Calculated properties

We ran RPBE//rev-vdW-DF2 on the elementary step AlH(CH₃)₂* → AlH(CH₃)* + CH₃* over the Al termination of RuAl(100) in the presence of preadsorbed fluorine (13.0 atoms/nm²) (supercell area of 1.07 nm²) (remark: this method puts whole depositions too far uphill; the surface itself rearranges; a bond is so stretched that an adsorbate may be little more than its pieces; the layer rearranges into a higher form than its reference, and a lower one may exist) and found that its ΔE of reaction with adsorbates at infinite separation is -1.34 eV. When the gas-phase reaction Hf(CH3O)(MeCp)2(CH3) + cyclo[OSiH2OSiH2OSiH2] → Hf(OSiH2OSiH2OSiH2OCH3)(MeCp)2(CH3) (second reactant: a molecular model of a siloxane ring of three Si; surface modeled: silica) is calculated with r2SCAN-D4//ωB97X-D3(BJ) (remark: not checked against measurements), the activation enthalpy at 298 K relative to the separated reactants on the singlet surface is 8.4 kJ mol⁻¹. We ran transition-state theory on ωB97M-V//r2SCAN+rVV10 on the reaction O-Sn(OMe)3* + H2O → O-Sn(OH)(OMe)2* + MeOH (co-reactant's ligand exchange; following O-H* + Sn(OMe)4 → O-Sn(OMe)3* + MeOH; the grafted Sn is bonded to two O and one OH of the surface) on hydroxylated β-Ga₂O₃(010) with 5.8 terminal and 5.8 bridging OH/nm² (1.37 nm² supercell) (remark: r2SCAN+rVV10 missed its lab check on barriers) and found that its lg(k/s⁻¹), adsorbed state → TS, at 300 °C is 1.8 and its lg(k/s⁻¹), adsorbed state → TS, at 400 °C is 3.3. We ran r²SCAN on a Ga atom (neighbours O at 1.80, 1.87, 1.87 and 1.88 Å; nearest metal Ga at 3.15 Å; 2.41 Å from the defect) at interstitial H (charge +1; as a hydroxyl; nearest metals Zn at 2.3 Å, Zn at 2.4 Å, Ga at 2.4 Å, Ga at 2.5 Å and In at 3.0 Å) in amorphous phase of In-Ga-Zn-O with 2:3:1 cation stoichiometry (remark: such values missed their lab check; a learned potential made the glass; the sign means little, as η is near 1) and found that its gallium-71 quadrupolar coupling C_Q is -19.9 MHz and its EFG tensor asymmetry is 0.96. When an Al dopant on a Zn site in zincblende ZnSe (space group F4̄3m) (N_defect = 1e20 cm^-3, charge state +1, free-carrier scattering omitted) is calculated with r2SCAN + T-matrix and Boltzmann transport (remark: this method missed its lab check on dopants that give free carriers; the defect's scattering is probably a little low), the lattice thermal conductivity at 300 K with defect scattering from force-constant changes only is 16.8 W/m·K. We ran ωB97M-V/SMD//B3LYP-D4 on the NH₃-assisted reaction of H2O with Si(SiH₃)F₂-H (Si cluster model) that breaks the Si–H bond in aqueous solution (with 3 extra explicit water molecules and 1 M etchant, via an associative route) (remark: this method missed its lab check) and found that its ΔGRC relative to isolated reactants (T = 25 °C) is 23.9 kJ mol⁻¹, its ΔG_TS1 vs. isolated reactants (Si–O bond making plus 2 H transfers, T = 25 °C) is 26.6 kJ mol⁻¹, its relative Gibbs energy of the intermediate adduct (25 °C, separated reactants taken as zero) is -21.9 kJ mol⁻¹, its ΔG(TS2, Si–H cleavage + H transfer) vs. separated reactants at 25 °C is 40.5 kJ mol⁻¹ and its product-complex free energy at 25 °C, referenced to the free reactants is -95.7 kJ mol⁻¹. When InGaZnO₄ (R3m) with [Hf_In] = 4.9×10²⁰ cm⁻³ (4% of all In sites) (Ga and Zn in different layers, q = 0 dopant with periodic images, r2SCAN lattice of the undoped host, site point group 3m, no SOC) is calculated with LAK on r2SCAN geometries (remark: the same calculation in HSE06 missed its lab check; another form is close in energy, and other methods may prefer it), the computed doping-induced band gap change between the host-like band edges is 0.018 eV. When the reaction RhCp(CO)2* + O* → Rh(cyclo[CCHCHCHCH])(CO)2* + OH* on Rh(211) precovered with 7.9 O per nm² (1.78 nm² cell) is calculated with rev-vdW-DF2 (remark: the barrier may be too high, as the path starts above the reactants' lowest state; the layer rearranges into a higher form than its reference, and a lower one may exist), the TS C···H distance (bond cleavage) is 1.43 Å, the H-O bond length in the transition state (forming bond) is 1.25 Å, the magnitude of the imaginary vibrational wavenumber at the saddle point, slab kept rigid is 1519 1/cm, the q_Bader(ads) at the TS is -0.70 e and the E_ZPE(TS) − E_ZPE(IS) is -0.16 eV.